{"compound": "orthorhombic Mg₃PN", "space_group": "Pnma, #62", "system": "carriers: holes", "method": "HSE06 with spin-orbit coupling where it matters, at 300 K", "hole density-of-states effective mass (HSE06) [m_e]": 0.57}
{"compound": "tetragonal Hf₂N₂Te", "space_group": "P4₂/nmc, #137", "system": "carriers: holes", "method": "HSE06 with spin-orbit coupling where it matters, at 300 K", "hole density-of-states effective mass (HSE06) [m_e]": 1.92}
{"compound": "orthorhombic aluminium arsenide", "space_group": "Pbam, #55", "system": "carriers: holes", "method": "HSE06 with spin-orbit coupling where it matters, at 300 K", "hole density-of-states effective mass (HSE06) [m_e]": 0.63}
{"compound": "tetragonal MgZnBe₂Te₄", "space_group": "I4̄, #82", "method": "HSE06 with spin-orbit coupling where it matters, at 300 K", "hole density-of-states effective mass (HSE06) [m_e]": 0.74}
{"compound": "MgPH", "space_group": "P21/m", "method": "HSE06 with spin-orbit coupling where it matters, at 300 K", "hole density-of-states effective mass (HSE06) [m_e]": 1.87}
{"compound": "Sr2CaAl2As2P2", "space_group": "C2/c", "system": "carriers: holes", "method": "HSE06 with spin-orbit coupling where it matters, at 300 K", "hole density-of-states effective mass (HSE06) [m_e]": 0.49}
{"compound": "AgCuMgSiTe3Se", "space_group": "P1", "method": "HSE06 with spin-orbit coupling where it matters, at 300 K", "hole density-of-states effective mass (HSE06) [m_e]": 0.47}
{"compound": "Mg6ZnAlSbTe7", "space_group": "Pma2", "system": "carriers: holes", "method": "HSE06 with spin-orbit coupling where it matters, at 300 K", "hole density-of-states effective mass (HSE06) [m_e]": 0.84}
{"compound": "orthorhombic Al₃PSe₃", "space_group": "Pmm2, #25", "method": "HSE06 with spin-orbit coupling where it matters, at 300 K", "hole density-of-states effective mass (HSE06) [m_e]": 2.02}
{"compound": "orthorhombic RaAg₂GeS₄", "space_group": "I222, #23", "system": "carriers: holes", "method": "HSE06 with spin-orbit coupling where it matters, at 300 K", "hole density-of-states effective mass (HSE06) [m_e]": 0.49}
{"compound": "triclinic CdZn₄Be₃Se₈", "space_group": "P1, #1", "system": "carriers: holes", "method": "HSE06 with spin-orbit coupling where it matters, at 300 K", "hole density-of-states effective mass (HSE06) [m_e]": 0.60}
{"compound": "monoclinic LiLu₂CuSe₄", "space_group": "Pm, #6", "system": "carriers: holes", "method": "HSE06 with spin-orbit coupling where it matters, at 300 K", "hole density-of-states effective mass (HSE06) [m_e]": 0.55}
{"compound": "monoclinic AgGaSi₃H₂Cl₃", "space_group": "C2/m, #12", "method": "HSE06 with spin-orbit coupling where it matters, at 300 K", "hole density-of-states effective mass (HSE06) [m_e]": 1.24}
{"compound": "orthorhombic indium(II) sulfide", "space_group": "Pnnm, #58", "method": "HSE06 with spin-orbit coupling where it matters, at 300 K", "hole density-of-states effective mass (HSE06) [m_e]": 1.37}
{"compound": "triclinic Mg₂Be₆Te₃Se₅", "space_group": "P1, #1", "method": "HSE06 with spin-orbit coupling where it matters, at 300 K", "hole density-of-states effective mass (HSE06) [m_e]": 0.66}
{"compound": "tetragonal Cu₂BeSnSe₄", "space_group": "I4̄, #82", "method": "HSE06 with spin-orbit coupling where it matters, at 300 K", "hole density-of-states effective mass (HSE06) [m_e]": 0.92}